DFT results

compound, space group, method, cell volume per atom [Å³/atom]
ZrP2S6, "Fdd2, No. 43", revPBE, 29